| Compound | Space group | Case | Method | Calculated maximum bandgap in the neighbourhood of the Fermi energy [eV] | Calculated gap between the highest occupied and lowest unoccupied levels [eV] |
|---|---|---|---|---|---|
| trigonal Sn2S3Se | P3m1 | ε_biaxial = +1%, strain plane (0001) | LDA | 0.357 | 0.357 |
| monoclinic Hf3ZrS5Se3 | Cm | - | PBE+D3(BJ) | 0.406 | 0.406 |